DFT results

| Formula | Space group | System | Method | Remark | Result |
|---|---|---|---|---|---|
| Zr5C3As2 | R-3m | - | GGA-PBEsol | - | crystallographic density Dx 6.96 g/cm3; energy relative to competing phases 8 meV/atom; electronic DOS g(EF) 0.62 per eV per atom |
| Y2B4C | Pbam | (021) surface | the study of adsorption in HSE06 (starting from r²SCAN's structures) | - | Ead of O using HSE06 -2.649 eV |
| hexagonal GaInO3 | - | - | r2SCAN meta-GGA | - | electronic part of the relative permittivity at the r²SCAN level 4.07 |
| TaZrN | P4/nmm | - | r²SCAN+rVV10 | - | bulk elastic modulus 230 GPa |
| W2Ag3Na3O6F6 | R-3 | - | r²SCAN+rVV10 | - | STH level depth 1.44 eV; self-trapping energy for holes 0.69 eV |
| Rh2Sc3Y2 | C2/m | - | r2SCAN meta-GGA | - | cell volume per atom 23.0 Å3/atom |
| Na3BN2 | P2_1/c | - | r2SCAN meta-GGA | - | Eb (hydrogenic donor) 170.0 meV; aB* of a hydrogen-like donor 6.2 Å; static relative permittivity εr screening a point charge 7.2 |
| ZnBa3O4 | R-3c | - | HSE06 hybrid DFT | - | minimum vertical separation between the two lowest conduction bands near the CBM (HSE06, up to 5 eV) 0.61 eV |
| double perovskite BYNO | - | neutral missing O atom | r2SCAN meta-GGA | - | vacancy-induced change in total magnetic moment 0.00 μB |
| Ga16In15AuSb32 | I-4m2 | - | r²SCAN+rVV10 | - | cell volume per atom 31.3 Å3/atom |
| InCu31Ba16O32(010) slab | C2/m | - | r2SCAN meta-GGA | may be polar | surface energy 0.65 J m⁻² |
| LaYSe3 | Pnma | - | r2SCAN meta-GGA | - | crystallographic density Dx 5.81 g/cm3; energy relative to competing phases 10 meV/atom; cohesive energy 5.40 eV per atom |
| NbIr | Pmma | - | r2SCAN meta-GGA | - | equilibrium crystal shape (ECS) elongation 1.05; flatness of the equilibrium crystal shape 1.01; area fraction of the dominant facet family in the Wulff shape 17.9 %; mean specific surface energy of the Wulff polyhedron 2.51 J m⁻²; E_form (5 nm NP) -0.270 eV per atom; degree of sphericity of the equilibrium crystal habit 0.95 |
| Sn4CoMn | I422 | - | r2SCAN meta-GGA | - | G-modulus 55 GPa; Young's modulus 132 GPa |
| ThLu3 | P6_3/mmc | - | r2SCAN meta-GGA | - | minimum anti-site pair energy -0.11 eV |
| LaTl3O6 | P2_1/m | - | r2SCAN meta-GGA | - | calculated bandgap 0.57 eV |
| Zn2MgTe2S | Imm2 | - | r²SCAN+rVV10 | - | G-modulus 23 GPa; Young's modulus 59 GPa |
| YLaTe3 | Cmcm | - | HSE06 hybrid DFT | - | calculated minimum direct band gap 1.08 eV; calculated Eg (with SOC) 0.42 eV |
| In2MgGeN4(120) slab | Pmn2_1 | - | r²SCAN+rVV10 | - | surface energy 1.85 J m⁻² |
| WThSi2(001) slab | Pnma | - | DFT-LDA | - | surface energy 1.99 J m⁻² |
| stannite copper cadmium tin selenide | I-42m | - | r²SCAN+rVV10 | - | equilibrium crystal shape (ECS) elongation 1; flatness of the equilibrium crystal shape 1.38; area fraction of the dominant facet family in the Wulff shape 25 %; mean specific surface energy of the Wulff polyhedron 0.542 J m⁻²; E_form (5 nm NP) -0.330 eV per atom; degree of sphericity of the equilibrium crystal habit 0.94 |
| TiGe4O10(112) slab | P-1 | - | r2SCAN meta-GGA | - | surface energy 0.90 J m⁻² |
| Fe3Ge2 | R-3m | - | r2SCAN meta-GGA | - | cell volume per atom 13.8 Å3/atom |
| Al4Co | Cmmm | - | r2SCAN meta-GGA | - | spin polarization of the current (negative for minority spin) 0.00 %; lowest intraband plasma frequency over all polarization directions 3.62 eV; maximum directional plasma frequency ωp,max 5.84 eV; bulk resistivity times mean free path, ρ0λ 18.5 10⁻¹⁶ Ω m²; best-axis resistivity scaling figure of merit ρ0 × λ 13.2 10⁻¹⁶ Ω m²; resistivity–mean free path product along the least favorable axis 26.3 10⁻¹⁶ Ω m² |